Computed values

Compound	Symmetry	System	Method	DOS near EF (about ±0.4 eV) [states/eV per atom]
1T-niobium disulphide	-	substitutional Ge on the Nb site (GeNb), 1 in 9	rVV10	0.488
intermetallic Ca2ZnSn	P4/mmm	neutral Ca self-interstitial (Ca(i)), 32-atom cell	GGA-PBEsol	0.485